Calculated properties

| formula | case | method | remark | result |
|---|---|---|---|---|
| dissociation of adsorbed CHCCHCHCHCHO into adsorbed CHCCHCCHCHO and H on Ru(0001) | - | r2SCAN+rVV10//rev-vdW-DF2 | the same calculation in rev-vdW-DF2 missed its lab check | activation energy from the adsorbed reactant 0.37 eV |
| dissociation of adsorbed Mo(CH₃NCH₂) into Mo* and CH₃NCH₂* on Mo(321) | - | r2SCAN+rVV10//rev-vdW-DF2 | the same calculation in rev-vdW-DF2 missed its lab check; an earlier saddle may be higher | activation energy from the adsorbed reactant 0.36 eV |
| dissociation of adsorbed CHCHCHCHCO into adsorbed CCHCHCHCO and H on Rh(111) | - | optB88-vdW//rev-vdW-DF2 | the same calculation in rev-vdW-DF2 missed its lab check | activation energy from the adsorbed reactant 0.68 eV |
| SiFI₂* → SiFI* + I* on the Si-terminated NbSi₂(101̄2) surface | - | optB88-vdW//rev-vdW-DF2 | the same calculation in rev-vdW-DF2 missed its lab check; the saddle has no imaginary mode on a rigid slab; the barrier may be too low, as DFT didn't follow the whole path | activation energy from the adsorbed reactant 0.20 eV |
| reaction AlCpCl* → Al(Cp)* + Cl* on Al/Ni-terminated NiAl(110) | - | rev-vdW-DF2 | this method missed its lab check | activation energy from the adsorbed reactant 0.13 eV |
| MoBr₃(a) → MoBr₂(a) + Br(a) on the Si-terminated (112) face of the tetragonal polymorph of MoSi₂ | - | RPBE//rev-vdW-DF2 | - | activation energy from the adsorbed reactant 0.06 eV |
| I2_ad → 2 I_ad step on the Si-terminated (112) slab of tetragonal WSi₂ | - | rev-vdW-DF2 | this method missed its lab check; the saddle is mainly another motion than the bond's breaking | activation energy from the adsorbed reactant 0.04 eV; TS energy vs. gas-phase reactant -1.21 eV |
| Ti(CH₃)Cl₂* dissociation to TiCl₂* + CH₃* on Si-terminated TiSi₂ (C54) (111) | - | RPBE//rev-vdW-DF2 | a pose that displaces a surface atom is lower; the top lies below the separated reactants or products | activation energy from the adsorbed reactant -0.36 eV |
| the reaction CH3Cl* → CH3* + Cl* on Ni/Si-terminated NiSi(010) (axes b < a < c) | - | r2SCAN+rVV10//rev-vdW-DF2 | the same calculation in rev-vdW-DF2 missed its lab check | activation energy from the adsorbed reactant 0.59 eV; TS energy vs. gas-phase reactant 0.14 eV |
| the reaction SiH3I* → SiH3* + I* on Si-terminated CoSi2(111) | - | optB88-vdW//rev-vdW-DF2 | the same calculation in rev-vdW-DF2 missed its lab check | activation energy from the adsorbed reactant 0.58 eV; TS energy vs. gas-phase reactant 0.12 eV |
| reaction Al(dmap)(CH3)2* → Al(dmap)(CH3)* + CH3* on Al-terminated θ-CuAl2(001) | dmap: 1-dimethylamino-2-propoxide | optB88-vdW//rev-vdW-DF2 | the same calculation in rev-vdW-DF2 missed its lab check | activation energy from the adsorbed reactant 0.39 eV; TS energy vs. gas-phase reactant -1.38 eV |
| cyclo[CH(O)CHCHCHCHCH](ad) → C₆H₆(ad) + O(ad) on iridium (111) | - | RPBE//rev-vdW-DF2 | - | activation energy from the adsorbed reactant 1.35 eV |